First-principles data

(110)-oriented intermetallic Ta₂Mo₃ surface (space group P4/mmm), 9.0 Å thick film
functional: DFT-r2SCAN
remark: doubtful
average DOS within approximately ±0.2 eV of the Fermi level: 0.664 states/eV per atom

intermetallic RhPd, (112̄0) slab, thickness: approx. 10 Å
functional: N12
average DOS within approximately ±0.2 eV of the Fermi level: 1.852 states/eV per atom

Ta3Au2 (space group I4/mmm), (001) surface, 22.8 Å film
functional: r2SCAN+SOC
average DOS within approximately ±0.2 eV of the Fermi level: 0.686 states/eV per atom

(110)-oriented intermetallic VMoFe₂ surface (space group P4/mmm), 3.9 Å thick film
functional: BLYP+SOC
remark: doubtful
average DOS within approximately ±0.2 eV of the Fermi level: 1.118 states/eV per atom
maximum local spin moment: 1.064 Bohr magnetons
max. abs. orbital moment on a single atom: 0.034 Bohr magnetons

(010)-oriented intermetallic TiCoSn surface (space group Pnma), 8.1 Å thick film
functional: optPBE-vdW
average DOS within approximately ±0.2 eV of the Fermi level: 1.089 states/eV per atom

Zn2In3 (space group P4/mbm)
functional: DFT (LDA)
average DOS within approximately ±0.2 eV of the Fermi level: 0.378 states/eV per atom

intermetallic LaYAg₂ (space group P4/mmm)
functional: DFT-HSE06
average DOS within approximately ±0.2 eV of the Fermi level: 0.586 states/eV per atom
average electron speed at the Fermi level: 6.013 10⁵ m/s

(110)-oriented intermetallic MnCo₅ surface (space group P4/mmm), 3.4 Å thick film
functional: HSE03
average DOS within approximately ±0.2 eV of the Fermi level: 0.215 states/eV per atom
DOS spin polarization near EF: 5.05 %
maximum local spin moment: 4.039 Bohr magnetons